DFT results

Formula	Space group	Method	Effective mass of holes in the a–b plane [m_e]	mh* (∥ c) [m_e]
CsBa2ReO6	R-3	DFT (r2SCAN)	2.6	4.1